DFT results

r²SCAN+rVV10 gives the reaction H2(g) + Cl* → H* + HCl(g) (exchange with a surface group; the molecule's H atom bonds to the surface group's Cl atom, and the rest of the molecule stays on the surface) at a surface Ga atom on otherwise clean GaAs(110) (a neighbouring As bears H, 1.35 nm² cell) a change in zero-point energy on adsorption, before reaction of 0.07 eV and a zero-point energy correction to the reaction energy from the separated reactants to the separated products of 0.06 eV. r²SCAN+rVV10 predicts that the reaction O-SiMe3* + WF6 → O-WF5* + SiMe3F (inhibitor's displacement; following O-H* + SiMe3(NMe2) → O-SiMe3* + HNMe2; the grafted Si is bonded to one O of the surface) on α-Al2O3(0001), hydroxylated, 15.3 bridging OH groups/nm² (surface supercell of 1.37 nm²) has a change in zero-point energy on adsorption, before reaction of 0.01 eV.